DFT results

With PBEsol ΔSCF on r²SCAN+rVV10 geometries, we obtain for an N atom (bonded to N and 2 C, and to Cu of the surface) of intact adsorbed Me2NNH2 on clean Cu(111) (coverage 1.14 × 10¹⁴ cm⁻²) (remark: not checked against measurements; the hole is probably overscreened in this small cell) a core-level N 1s binding-energy shift (relative to N bonded to N and 2 C in gaseous Me2NNH2, after adding the adsorbate-free surface's work function) of 0.36 eV. With r²SCAN ΔSCF on r²SCAN+rVV10 geometries, we obtain for an N atom (bonded to 2 C and Si, and to Hf of the surface) of intact adsorbed SiMe3(NMe2) on fluorinated monoclinic HfO2(-111), with 18.3 F per nm² (coverage 0.76 per nm²) (remark: not checked against measurements; the surface is metastable, as it has a lower form; a bond of the surface opens) a N 1s core-level shift relative to N bonded to 2 C and one Si in gas-phase SiMe3(NMe2) of 2.89 eV, a N 1s core-level shift in the initial-state approximation, referenced to N bonded to 2 C and Si in gaseous Me3SiNMe2 of 4.15 eV and a final-state component of the N 1s CLS vs N bonded to 2 C and Si in Me3SiNMe2(g) of -1.26 eV.